First-principles data

* PtTa3N [Pmmm]: optB86b-vdW average DOS within approximately ±0.2 eV of the Fermi level 0.663 states/eV per atom
* CaSrN4 [C2], uniaxial strain ε = +1% along [010]: HSE06 average DOS within approximately ±0.2 eV of the Fermi level 0.369 states/eV per atom, E_strained − E_unstrained 0.257 meV/atom, uniaxial stress σ (positive in tension) 0.576 GPa
* InAl4N2Sb3 [R3m]: SOGGA11 (remark: doubtful) average DOS within approximately ±0.2 eV of the Fermi level 0.306 states/eV per atom
* PbGe2 [I41/amd], on the lattice of SnGe2: HSE06 average DOS within approximately ±0.2 eV of the Fermi level 0.073 states/eV per atom
* WTa4 [R-3m], constrained to the V4W lattice: LDA average DOS within approximately ±0.2 eV of the Fermi level 0.775 states/eV per atom
* AlV2 [Cmcm], +3% biaxial strain parallel to (010): AM05 average DOS within approximately ±0.2 eV of the Fermi level 1.046 states/eV per atom
* Pd2PtSc [P4/mmm]: PBEsol average DOS within approximately ±0.2 eV of the Fermi level 0.757 states/eV per atom, average Fermi velocity 3.596 10⁵ m/s, arithmetic mean of the Voigt and Reuss shear moduli 82.92 GPa, VRH-averaged elastic modulus E 216.8 GPa, elastic constant C11 262.4 GPa, elastic constant C12 150.0 GPa
* CuRh2Hf3 [P4/mmm], constrained to the Hf3Co2Cu lattice: r²SCAN average DOS within approximately ±0.2 eV of the Fermi level 0.737 states/eV per atom
* AlZr2Hf [P4/mmm]: MS2 average DOS within approximately ±0.2 eV of the Fermi level 0.758 states/eV per atom
* CuNi2PdSc4 [R-3m]: optB86b-vdW average DOS within approximately ±0.2 eV of the Fermi level 0.678 states/eV per atom
* PtSi [P4/nmm]: r2SCAN+SOC average DOS within approximately ±0.2 eV of the Fermi level 0.135 states/eV per atom
* Bi3PdZr2 [P-4m2], constrained to the Zr2PdSb3 lattice: r2SCAN+SOC average DOS within approximately ±0.2 eV of the Fermi level 0.511 states/eV per atom
* LiS8 [P-1], at 3 GPa: LDA average DOS within approximately ±0.2 eV of the Fermi level 0.222 states/eV per atom
* Zn2CuCd [P4/mmm]: AM05 average DOS within approximately ±0.2 eV of the Fermi level 0.205 states/eV per atom
* Au4CuSi [Cmmm]: SCAN average DOS within approximately ±0.2 eV of the Fermi level 0.291 states/eV per atom
* Zn2AgNi2Ca [P-3m1], constrained to the CaAu2AgZn2 lattice: PBEsol average DOS within approximately ±0.2 eV of the Fermi level 0.581 states/eV per atom
* CuLaSi [P63/mmc], constrained to the LaZnSi lattice: HSE06 average DOS within approximately ±0.2 eV of the Fermi level 0.441 states/eV per atom
* Zn2Ti3Ge [P4/mmm]: LDA average DOS within approximately ±0.2 eV of the Fermi level 0.896 states/eV per atom, maximum local spin moment 0.000 Bohr magnetons
* Ga2Co3B2 [Cmmm], constrained to the Co3Al2B2 lattice: LDA average DOS within approximately ±0.2 eV of the Fermi level 0.652 states/eV per atom
* Ga3InP2Sb2 [Pm], uniaxial strain ε = -1.5% along [100]: r2SCAN-L average DOS within approximately ±0.2 eV of the Fermi level 0.032 states/eV per atom
* InFe2Ge [Fm-3m]: LDA (remark: not the ground state) average DOS within approximately ±0.2 eV of the Fermi level 1.097 states/eV per atom, average Fermi velocity 2.402 10⁵ m/s, maximum local spin moment 0.000 Bohr magnetons
* Ga5PdSc3 [P-62m]: PBEsol average DOS within approximately ±0.2 eV of the Fermi level 0.272 states/eV per atom, arithmetic mean of the Voigt and Reuss shear moduli 69.76 GPa, VRH-averaged elastic modulus E 171.9 GPa, elastic constant C11 186.6 GPa, elastic constant C12 59.78 GPa, elastic constant C13 72.08 GPa
* Ga2Sb [P63/mmc], uniaxial strain ε = +2.4% along [0001]: HSE06 average DOS within approximately ±0.2 eV of the Fermi level 0.310 states/eV per atom, uniaxial stress σ (positive in tension) 2.302 GPa
* GaTiSi [Cmcm]: r²SCAN average DOS within approximately ±0.2 eV of the Fermi level 0.483 states/eV per atom, free-carrier plasma energy averaged over all directions 4.498 eV, direction-averaged resistivity scaling figure of merit (ρ_0λ) 13.30 10⁻¹⁶ Ω m²